Task: estimate the r²SCAN+rVV10 result for CsCa2Br5 (Immm).
Answer: number of electrons in occupied 5p states per Cs atom 6.0, mean energy of the filled cesium 5p states measured from the valence band edge -6.98 eV, number of electrons in occupied 4p states per Br atom 5.7 and mean energy of the filled bromine 4p states measured from the valence band edge -1.59 eV

Q: What does r2SCAN give for LaGdOs$_{2}$P$_{2}$O$_{2}$ (No. 99)?
A: The number of electrons in occupied 4f states per Gd atom is 7.1, the DOS-weighted average of E − E$_{F}$ over occupied Gd 4f states is -4.89 eV, the number of electrons in occupied 5d states per Os atom is 7.2, the DOS-weighted average of E − E$_{F}$ over occupied Os 5d states is -3.03 eV, the number of electrons in occupied 3p states per P atom is 3.4 and the DOS-weighted average of E − E$_{F}$ over occupied P 3p states is -4.69 eV.

Q: What does r²SCAN+rVV10 give for C$_{17}$H$_{16}$ClCuN$_{3}$O$_{2}$ (No. 4)?
A: The number of electrons in occupied 2p states per N atom is 3.6, the mean energy of the filled nitrogen 2p states measured from the valence band edge is -5.88 eV, the number of electrons in occupied 1s states per H atom is 0.6, the mean energy of the filled hydrogen 1s states measured from the valence band edge is -6.21 eV, the number of electrons in occupied 3d states per Cu atom is 9.3 and the mean energy of the filled copper 3d states measured from the valence band edge is -2.28 eV.

Q: What does r2SCAN give for Y3Pt9GaB2 (P-3m1)?
A: The number of electrons in occupied 4p states per Ga atom is 2.4, the DOS-weighted average of E − E$_{F}$ over occupied Ga 4p states is -4.21 eV, the number of electrons in occupied 2p states per B atom is 2.7 and the DOS-weighted average of E − E$_{F}$ over occupied B 2p states is -5.63 eV.

Task: estimate the r2SCAN result for Ni$_{3}$Pd$_{2}$Ga$_{8}$ (No. 65).
Answer: number of electrons in occupied 4p states per Ga atom 2.1 and DOS-weighted average of E − E$_{F}$ over occupied Ga 4p states -4.08 eV

Task: estimate the r²SCAN+rVV10 result for RuI$_{3}$Cl (No. 63).
Answer: number of electrons in occupied 4d states per Ru atom 6.8, mean energy of the filled ruthenium 4d states measured from the valence band edge -2.69 eV, number of electrons in occupied 5p states per I atom 5.0, mean energy of the filled iodine 5p states measured from the valence band edge -2.36 eV, number of electrons in occupied 3p states per Cl atom 5.4 and mean energy of the filled chlorine 3p states measured from the valence band edge -2.48 eV

Q: What does r2SCAN give for In$_{6}$SbO$_{12}$ (No. 148)?
A: The number of electrons in occupied 5s states per In atom is 0.5, the DOS-weighted average of E − E$_{F}$ over occupied In 5s states is -4.64 eV, the number of electrons in occupied 5p states per In atom is 0.7, the DOS-weighted average of E − E$_{F}$ over occupied In 5p states is -2.87 eV, the number of electrons in occupied 5s states per Sb atom is 0.7 and the DOS-weighted average of E − E$_{F}$ over occupied Sb 5s states is -7.57 eV.

Q: What does r²SCAN+rVV10 give for Tl2AgNbSe4 (No. 70)?
A: The number of electrons in occupied 4p states per Se atom is 4.4 and the mean energy of the filled selenium 4p states measured from the valence band edge is -2.07 eV.

Task: estimate the r²SCAN+rVV10 result for C8H6BrNS (P212121).
Answer: number of electrons in occupied 2p states per C atom 2.7, mean energy of the filled carbon 2p states measured from the valence band edge -5.22 eV, number of electrons in occupied 1s states per H atom 0.7, mean energy of the filled hydrogen 1s states measured from the valence band edge -5.88 eV, number of electrons in occupied 2p states per N atom 3.5 and mean energy of the filled nitrogen 2p states measured from the valence band edge -3.59 eV

Task: estimate the r2SCAN result for La$_{2}$YCo$_{2}$ (No. 15).
Answer: number of electrons in occupied 3d states per Co atom 7.9 and DOS-weighted average of E − E$_{F}$ over occupied Co 3d states -1.77 eV

Task: estimate the r²SCAN+rVV10 result for CaIn2Sb (P4/mmm).
Answer: number of electrons in occupied 5s states per In atom 1.4, DOS-weighted average of E − E$_{F}$ over occupied In 5s states -4.94 eV, number of electrons in occupied 5p states per In atom 2.0, DOS-weighted average of E − E$_{F}$ over occupied In 5p states -3.37 eV, number of electrons in occupied 5s states per Sb atom 1.7 and DOS-weighted average of E − E$_{F}$ over occupied Sb 5s states -9.19 eV

Task: estimate the r²SCAN+rVV10 result for Ba$_{2}$SnS$_{4}$ (No. 11).
Answer: number of electrons in occupied 5p states per Ba atom 6.0, mean energy of the filled barium 5p states measured from the valence band edge -12.15 eV, number of electrons in occupied 5s states per Sn atom 1.1, mean energy of the filled tin 5s states measured from the valence band edge -8.35 eV, number of electrons in occupied 5p states per Sn atom 2.1 and number of electrons in occupied 3p states per S atom 5.0

Q: What does r2SCAN give for Y$_{5}$Rh$_{4}$Si$_{10}$ (No. 127)?
A: The number of electrons in occupied 4d states per Y atom is 2.2, the DOS-weighted average of E − E$_{F}$ over occupied Y 4d states is -2.81 eV, the number of electrons in occupied 4d states per Rh atom is 8.4, the DOS-weighted average of E − E$_{F}$ over occupied Rh 4d states is -3.34 eV, the number of electrons in occupied 3p states per Si atom is 2.8 and the DOS-weighted average of E − E$_{F}$ over occupied Si 3p states is -3.27 eV.

Q: What does r2SCAN give for cesium gadolinium sulfate (No. 147)?
A: The number of electrons in occupied 5p states per Cs atom is 6.0, the mean energy of the filled cesium 5p states measured from the valence band edge is -5.30 eV, the number of electrons in occupied 5d states per Gd atom is 1.1, the mean energy of the filled gadolinium 5d states measured from the valence band edge is -4.02 eV, the number of electrons in occupied 4f states per Gd atom is 7.1 and the mean energy of the filled gadolinium 4f states measured from the valence band edge is -2.30 eV.

Task: estimate the r²SCAN+rVV10 result for La$_{6}$CAs$_{2}$ (No. 14).
Answer: number of electrons in occupied 5d states per La atom 2.1, number of electrons in occupied 4f states per La atom 0.2, DOS-weighted average of E − E$_{F}$ over occupied La 4f states -1.50 eV, number of electrons in occupied 2p states per C atom 3.0, DOS-weighted average of E − E$_{F}$ over occupied C 2p states -2.02 eV and number of electrons in occupied 4s states per As atom 1.5

Task: estimate the r²SCAN+rVV10 result for PbBi$_{6}$PtI$_{12}$ (No. 148).
Answer: number of electrons in occupied 6s states per Pb atom 2.0, mean energy of the filled lead 6s states measured from the valence band edge -7.98 eV, number of electrons in occupied 6p states per Pb atom 1.6, number of electrons in occupied 6s states per Bi atom 2.0, mean energy of the filled bismuth 6s states measured from the valence band edge -10.86 eV and number of electrons in occupied 6p states per Bi atom 2.6